Simulation summary

r2SCAN meta-GGA run on orthorhombic BMoNNb (space group #63), (111)-oriented surface finished: surface energy σ = 2.1 J/m^2
r2SCAN meta-GGA run on monoclinic HgLi4Mg (space group #11), (012)-oriented surface finished: surface energy σ = 0.7 J/m^2